First-principles data

At the DD-PBE0 on HSE06 geometries level, Sr on Hf's site in monoclinic HfO2 [P21/c] (charge -1, spin 1/2, about C1 symmetry, nucleus: Hf with 7 O at 2.04 to 2.21 Å, 3.09 Å from the atom with the most spin) (remark: this charge is never the stable one; the isotropic part lacks core polarization) shows a Hf-177 isotropic HFCC of -6.57 MHz and a dipolar ¹⁷⁷Hf hyperfine coupling constant T (A∥ = a_iso + 2T) of -0.28 MHz.